DFT results

Calculations on a (001)-oriented ditungsten carbide surface in Pbcn, #60 (film thickness 5.2 Å) with AM05 yield a work function of 3.8 eV. Experiment gives W2C (phase not stated) a work function of 3.8 eV. Calculations on a (001)-oriented C49 zirconium disilicide surface (film thickness 11.0 Å) with DFT-r2SCAN yield a work function of 4.3 eV. When ZrSi2 (Cmcm) is measured, the work function is 3.95 eV. With DFT-PBEsol, we obtain for a (001)-oriented orthorhombic nickel germanide surface (film thickness 5.7 Å) a work function of 4.4 eV. Calculations on the (110) surface of Fe5PtNi4 in Pmmm (8.4 Å film) with DFT-PBE yield a work function of 4.9 eV. Calculations on a 2D sheet of NbW2S5Se in Cm, #8 (1-layer) with rev-vdW-DF2 (remark: doubtful) yield a work function of 5.9 eV. Calculations on the (11-20) surface of Nb3VN4 in P-6m2 (5.8 Å film) with DFT-PBE yield a work function of 3.5 eV. Calculations on a neutral vacant Pt site in a sheet of SnPtSe4 (-2% in-plane biaxial strain, 36-atom supercell) with DFT (LDA) yield a work function of 5.7 eV. With BLYP, we obtain for a (110)-oriented tantalum surface in Im-3m, #229 (film thickness 11.6 Å) a work function of 4.3 eV. Experiment gives it a work function of 4.8 eV (bcc, single crystal, (110) face, thermionic emission). Calculations on a sheet of HfSeTe in P3m1 (2 layers) with LDA+SOC (remark: doubtful) yield a work function of 5.1 eV. Calculations on a sheet of GeIn2Te4 in R3m (2 layers) with rev-vdW-DF2 (remark: doubtful) yield a work function of 5.3 eV. Calculations on a (001)-oriented AuCuAl2 surface in P2_1/m, #11 (film thickness 12.6 Å) with DFT-PBEsol yield a work function of 4.6 eV. Calculations on a 2D sheet of titanium trichloride with RPBE yield a work function of 5.0 eV. Calculations on a (0001)-oriented rhombohedral bismuth surface (film thickness 11.6 Å) with DFT (LDA) (remark: doubtful) yield a work function of 4.4 eV. In the lab, Bi (R-3m) shows a work function of 4.22 eV (relatively uncertain value, photoemission). With DFT-PBEsol, we obtain for a (100)-oriented CoCu2 surface in C2/m, #12 (film thickness 18.4 Å) a work function of 5.1 eV. With DFT-PBEsol, we obtain for a (010)-oriented HfZrTiN3 surface in Imm2, #44 (film thickness 9.0 Å) a work function of 2.5 eV. Calculations on a sheet of ZnSiS3 with DFT (LDA) (remark: doubtful) yield a work function of 6.4 eV. Calculations on a (110)-oriented B2 CoTi surface in Pm-3m, #221 (film thickness 10.5 Å) with vdW-DF2 yield a work function of 3.7 eV. With DFT-r2SCAN, we obtain for a (100)-oriented TiNiGe2 surface in Pmn2_1, #31 (film thickness 3.9 Å) a work function of 4.6 eV. Calculations on a thin (100)-oriented layer of hafnium oxide (ca. 7 Å thick, outermost oxygen exchanged for sulfur) with DFT-PBE yield a work function of 4.1 eV. With MS2, we obtain for the (010) surface of HfTiGe2 in Amm2 (5.7 Å film) a work function of 4.1 eV. Calculations on a thin (001)-oriented layer of FeCo3 (roughly 8 Å in thickness, a {111} face of the cubic parent, outermost iron substituted with aluminum) with vdW-DF-cx yield a work function of 4.6 eV. With DFT-PBE, we obtain for As at the Se position in a sheet of iron selenide (with 5.56% arsenic) (remark: doubtful) a work function of 4.4 eV. With DFT-PBEsol, we obtain for the (10-10) surface of ZrGe in P63/mmc (9.9 Å film) a work function of 4.2 eV. Calculations on a (110)-oriented B2 YCu surface (film thickness 7.3 Å) with DFT-PBE yield a work function of 3.2 eV.